Compound & Space group & Case & Theory & Remark & Result & experiment \\
\hline
tetragonal Mg4Bi2N & I4/mmm & (100) slab, 8.7 Å film & r2SCAN & - & specific surface energy 0.7 J/m² & - \\
hexagonal RuBr3 & P63/mcm & neutral Br vacancy, 24-atom cell & rVV10 & - & DOS within ~0.4 eV of E_F 0.833 states/eV per atom & - \\
TiMo4S8Se2 & - & free-standing 2D crystal & HSEsol & - & calculated max. energy gap near E_F 1.095 eV; calculated HOMO-LUMO energy gap ΔE_HL 0.315 eV & - \\
Ta5As2P3 & P-6m2 & S substituting for P (site 2 of 2), 1 in 9 & r2SCAN+SOC & doubtful: it includes the strain energy of another functional's geometry & substitutional energy -0.1 eV & - \\
tetragonal BaPt4Si4 & I4/m & (100) slab, 8.4 Å film & PBEsol & - & electron work function 4.3 eV & - \\
rhombohedral Pt3B2 & R-3c & - & AM05 & - & DOS within ~0.4 eV of E_F 0.155 states/eV per atom & - \\
monoclinic ordered GaSb0.5As0.5 & Cm & - & HISS & - & calculated E_gap 0.7 eV & GaSb0.5As0.5 (alloy, F-43m): band gap = 0.81 eV \\
trigonal HfZr2Co3 & P-3m1 & (10-10) slab, 3.8 Å film & r2SCAN & doubtful & net spin moment 0.4 μB per atom & - \\
Ta2Ti3C5 & R-3m & Ge substituting for C (next to 6 Ti), 1 in 20 & HSE06 & - & DOS within ~0.4 eV of E_F 0.212 states/eV per atom & - \\
B2PSb & R3m & - & vdW-DF-cx & - & calculated max. energy gap near E_F 0.398 eV; calculated HOMO-LUMO energy gap ΔE_HL 0.398 eV & - \\
tetragonal CsNiC2N2Br & I4/mmm & - & optPBE-vdW & doubtful & CBM effective mass 0.79 m₀ & - \\
monoclinic SrS6 & C2/c & - & PBEsol & - & ε(0) 17 & - \\
orthorhombic GaAlNAs & P2221 & - & HSE06 & - & DOS within ~0.2 eV of E_F 0.102 states/eV per atom & - \\
trigonal UBi2O6 & P-3m1 & - & HSE06 & - & formation energy from the elements -2.0 eV atom⁻¹ & - \\
Sr2ZrTiO6 & C2/m & neutral Ti-on-Zr antisite, 40-atom cell, from the pure elements & r2SCAN+D3(BJ)-ATM & - & E_form 0.9 eV & - \\
tetragonal Sc5RhIn4 & P4/mmm & (101) slab, 12.5 Å film & r2SCAN & - & specific surface energy 1.4 J/m² & - \\
tetragonal Ti4AgAl5 & P4/mmm & (110) slab, 6.0 Å film & HSE06 & doubtful: it includes the strain energy of another functional's geometry & specific surface energy 1.8 J/m² & - \\
rhombohedral GaAl4AsSb4 & R3m & (11-20) slab, 4.3 Å film & HSE06 & doubtful: it includes the strain energy of another functional's geometry & specific surface energy 0.5 J/m² & - \\
tetragonal BaAlGeF & P4/nmm & (101) slab, 15.5 Å film & PET-OMat-S (machine-learned potential) & - & specific surface energy 0.6 J/m² & - \\
rhombohedral SnZrBr6 & R-3 & (11-20) slab, 17.1 Å film & LDA & - & EA 5.2 eV & - \\
cubic Ba4ScBi3O12 & Im-3m & neutral Ba vacancy, 40-atom cell, from the pure elements & MACE-MPA-0 (machine-learned potential) & doubtful: the cell's symmetry or starting geometry may have kept it from a lower structure & E_form 6.2 eV & - \\
monoclinic HPbOI & C2/m & free-standing 2D crystal, 3 layers & r2SCAN+rVV10 & - & ionization energy 6.0 eV & - \\
monoclinic Bi3PS3 & P21/m & (010) slab, 4.1 Å film & HSE06 & - & EA 4.0 eV & - \\
Ca3IrAl3Si2 & - & (10-10)-oriented film, about 12 Å thick (on the ordered crystal's own axes), with Mg for the outermost Ca & HSE06 & - & calculated E_gap 0.0 eV & - \\